Calculated properties

The mean spectrum of 8 random O atoms in amorphous In-Ga-Zn oxide (In:Ga:Zn = 2:3:1) (defect-free, quenched sample 3, 1 eV broadening, energy scale calibrated to ZnO's measured peak) was studied in LAK with a full core hole on r2SCAN geometries (remark: such values missed their lab check; a learned potential made the glass), where its E<sub>onset</sub> (O K-edge, σ = 0.25 Mb) equals 532.00 eV, its O K-edge absorption centroid position in the 528–548 eV window equals 538.60 eV, its position of the 1st of 2 absorption peaks at the O K edge equals 534.0 eV and its absorption peak position E<sub>peak</sub> at the O K edge (peak 2 of 2) equals 537.4 eV.
A random O atom in amorphous oxide of In and Zn in the atomic ratio 1:2 (no defects) was studied in r2SCAN with a full core hole (remark: such values missed their lab check; a learned potential made the glass), where its O K-edge XAS onset energy averaged over 56 sites (at a cross section of 0.25 Mb, broadened by 1 eV, aligned to the experimental ZnO peak) equals 531.75 eV, its lowest O K-edge XAS onset energy among 56 sites (at a cross section of 0.25 Mb, broadened by 1 eV, aligned to the experimental ZnO peak) equals 531.05 eV, its O K-edge onset (σ = 0.25 Mb, 1 eV broadening, calibrated to expt. ZnO peak, max. of 56 sites) equals 532.58 eV, its variability (1 SD) of the O K-edge absorption threshold across 56 sites equals 0.30 eV, its photon energy at which the O K-edge cross-section first reaches 0.25 Mb, averaged over the 4 sites bonded to 2 In and 1 Zn (1 eV broadening, calibrated to the measured ZnO peak) equals 531.35 eV and its photon energy at which the O K-edge cross-section first reaches 0.25 Mb, averaged over the 17 sites bonded to 2 In and 2 Zn (1 eV broadening, calibrated to the measured ZnO peak) equals 531.67 eV.
An O atom (neighbours Zn at 1.95 Å (which has 5 O), Zn at 1.98 Å (4 O), Zn at 1.99 Å (4 O), Zn at 2.02 Å (4 O)) in amorphous oxide of Ga and Zn in the atomic ratio 1:5 (quenched, defect-free, sample ID 3, 1 eV broadening applied, energy calibrant: measured ZnO peak) was studied in r2SCAN with half a core hole (remark: such values missed their lab check; a learned potential made the glass), where its E<sub>onset</sub> (O K-edge, σ = 0.25 Mb) equals 531.68 eV, its O K-edge absorption centroid position in the 528–548 eV window equals 539.20 eV, its position of the 1st of 4 absorption peaks at the O K edge equals 534.5 eV, its absorption peak position E<sub>peak</sub> at the O K edge (peak 2 of 4) equals 539.4 eV, its position of the 3rd of 4 oxygen K-edge X-ray absorption peaks equals 542.5 eV and its E<sub>peak</sub> (O K-edge XAS, peak 4 of 4) equals 546.7 eV.
An O atom (neighbours Ga at 2.03 Å (which has 6 O), In at 2.06 Å (6 O), In at 2.14 Å (6 O), In at 2.65 Å (6 O)) in amorphous oxide of In and Ga in the atomic ratio 2:1 (quenched, defect-free, sample ID 3, 1 eV broadening applied, energy calibrant: measured ZnO peak) was studied in r2SCAN with half a core hole (remark: such values missed their lab check; a learned potential made the glass), where its E<sub>onset</sub> (O K-edge, σ = 0.25 Mb) equals 531.44 eV, its O K-edge absorption centroid position in the 528–548 eV window equals 538.54 eV, its position of the 1st of 3 absorption peaks at the O K edge equals 533.1 eV, its absorption peak position E<sub>peak</sub> at the O K edge (peak 2 of 3) equals 535.5 eV and its position of the 3rd of 3 oxygen K-edge X-ray absorption peaks equals 538.4 eV.
Within r2SCAN with a full core hole, an O atom (neighbours Ga at 1.84 Å (which has 4 O), Ga at 1.85 Å (4 O), Ga at 1.97 Å (5 O)) in amorphous In-Ga oxide (In:Ga = 1:5) (defect-free, quenched sample 1, 1 eV broadening, energy scale calibrated to ZnO's measured peak) (remark: such values missed their lab check; a learned potential made the glass) is found to have an E<sub>onset</sub> (O K-edge, σ = 0.25 Mb) of 532.95 eV, an O K-edge absorption centroid position in the 528–548 eV window of 539.01 eV, a position of the 1st of 2 absorption peaks at the O K edge of 535.1 eV and an absorption peak position E<sub>peak</sub> at the O K edge (peak 2 of 2) of 540.1 eV.
Within r2SCAN with half a core hole, an O atom (neighbours Zn at 1.86 Å (which has 3 O), Ga at 1.87 Å (4 O), Ga at 1.97 Å (4 O); 2.21 Å from the defect) at an O vacancy (charge +2; the missing O was bonded to 1 Ga and 3 Zn; nearest metals Ga at 2.1 Å, Zn at 2.2 Å, Zn at 2.4 Å, Zn at 3.1 Å and Zn at 3.1 Å) in amorphous oxide of Ga and Zn in the atomic ratio 1:2 (broadened by 1 eV, energy scale aligned to the experimental peak of ZnO) (remark: such values missed their lab check; a learned potential made the glass) is found to have an E<sub>onset</sub> (O K-edge, σ = 0.25 Mb) of 532.25 eV, an O K-edge absorption centroid position in the 528–548 eV window of 539.01 eV, a position of the 1st of 2 absorption peaks at the O K edge of 535.7 eV and an absorption peak position E<sub>peak</sub> at the O K edge (peak 2 of 2) of 542.9 eV.
An O atom (neighbours Zn at 1.93 Å (which has 3 O), Zn at 2.02 Å (4 O), In at 2.10 Å (5 O), In at 2.25 Å (6 O); 2.25 Å from the defect) at an O vacancy (charge +2; the missing O was bonded to 1 In and 3 Zn; nearest metals Zn at 1.9 Å, Zn at 2.1 Å, In at 2.6 Å, Zn at 2.9 Å and Ga at 3.3 Å) in amorphous InGaZnO4 (cooled at 270 K/ps) (1 eV broadening, energy scale calibrated to ZnO's measured peak) was studied in LAK with a full core hole on r2SCAN geometries (remark: such values missed their lab check; a learned potential made the glass; includes a lasting rearrangement of the glass), where its E<sub>onset</sub> (O K-edge, σ = 0.25 Mb) equals 531.88 eV, its O K-edge absorption centroid position in the 528–548 eV window equals 538.33 eV, its position of the 1st of 4 absorption peaks at the O K edge equals 533.3 eV, its absorption peak position E<sub>peak</sub> at the O K edge (peak 2 of 4) equals 535.9 eV, its position of the 3rd of 4 oxygen K-edge X-ray absorption peaks equals 537.3 eV and its E<sub>peak</sub> (O K-edge XAS, peak 4 of 4) equals 542.6 eV.
An O atom (neighbours Ga at 2.07 Å (which has 5 O), In at 2.13 Å (6 O), In at 2.16 Å (6 O), In at 2.27 Å (6 O)) in amorphous InGaZnO_x (In/Ga/Zn molar ratio 3/2/1) (quenched, defect-free, sample ID 7, 1 eV broadening applied, energy calibrant: measured ZnO peak) was studied in r2SCAN with a full core hole (remark: such values missed their lab check; a learned potential made the glass), where its E<sub>onset</sub> (O K-edge, σ = 0.25 Mb) equals 531.87 eV, its O K-edge absorption centroid position in the 528–548 eV window equals 538.46 eV, its position of the 1st of 2 absorption peaks at the O K edge equals 533.9 eV and its absorption peak position E<sub>peak</sub> at the O K edge (peak 2 of 2) equals 538.3 eV.
An O atom (neighbours In at 2.08 Å (which has 6 O), In at 2.17 Å (6 O), In at 2.28 Å (5 O), In at 2.29 Å (6 O)) in amorphous oxide of In and Zn in the atomic ratio 5:1 (quenched, defect-free, sample ID 7, 1 eV broadening applied, energy calibrant: measured ZnO peak) was studied in r2SCAN with a full core hole (remark: such values missed their lab check; a learned potential made the glass), where its E<sub>onset</sub> (O K-edge, σ = 0.25 Mb) equals 531.74 eV, its O K-edge absorption centroid position in the 528–548 eV window equals 538.09 eV, its position of the 1st of 2 absorption peaks at the O K edge equals 533.4 eV and its absorption peak position E<sub>peak</sub> at the O K edge (peak 2 of 2) equals 537.2 eV.
An O atom (neighbours Ga at 1.88 Å (which has 5 O), Ga at 1.89 Å (4 O), Zn at 1.95 Å (5 O), Zn at 2.47 Å (5 O)) in amorphous oxide of Ga and Zn in the atomic ratio 1:1 (quenched, defect-free, sample ID 7, 1 eV broadening applied, energy calibrant: measured ZnO peak) was studied in LAK with a full core hole on r2SCAN geometries (remark: such values missed their lab check; a learned potential made the glass), where its E<sub>onset</sub> (O K-edge, σ = 0.25 Mb) equals 532.20 eV, its O K-edge absorption centroid position in the 528–548 eV window equals 539.06 eV, its position of the 1st of 3 absorption peaks at the O K edge equals 533.9 eV, its absorption peak position E<sub>peak</sub> at the O K edge (peak 2 of 3) equals 537.4 eV and its position of the 3rd of 3 oxygen K-edge X-ray absorption peaks equals 540.5 eV.
Within r2SCAN with half a core hole, an O atom (neighbours Ga at 1.87 Å (which has 4 O), Ga at 1.91 Å (6 O), In at 2.02 Å (4 O)) in amorphous InGaZnO_x (In/Ga/Zn molar ratio 1/4/1) (quenched, defect-free, sample ID 6, 1 eV broadening applied, energy calibrant: measured ZnO peak) (remark: such values missed their lab check; a learned potential made the glass) is found to have an E<sub>onset</sub> (O K-edge, σ = 0.25 Mb) of 531.68 eV, an O K-edge absorption centroid position in the 528–548 eV window of 539.49 eV, a position of the 1st of 4 absorption peaks at the O K edge of 535.4 eV, an absorption peak position E<sub>peak</sub> at the O K edge (peak 2 of 4) of 537.9 eV, a position of the 3rd of 4 oxygen K-edge X-ray absorption peaks of 541.4 eV and an E<sub>peak</sub> (O K-edge XAS, peak 4 of 4) of 543.3 eV.
An O atom (of a hydroxyl; neighbours Ga at 1.85 Å (which has 4 O), Zn at 2.20 Å (4 O), In at 2.22 Å (5 O); H at 1.015 Å; 1.01 Å from the defect) at interstitial H (charge +1; as a hydroxyl; nearest metals Ga at 2.5 Å, In at 2.7 Å, Zn at 2.7 Å, Zn at 2.7 Å and Zn at 2.9 Å) in amorphous In-Ga-Zn oxide (In:Ga:Zn = 1:1:2) (1 eV broadening, energy scale calibrated to ZnO's measured peak) was studied in r2SCAN with a full core hole (remark: such values missed their lab check; a learned potential made the glass), where its E<sub>onset</sub> (O K-edge, σ = 0.25 Mb) equals 533.37 eV, its O K-edge absorption centroid position in the 528–548 eV window equals 539.97 eV and its photon energy hν of the single maximum in the O K-edge photoabsorption cross-section equals 539.4 eV.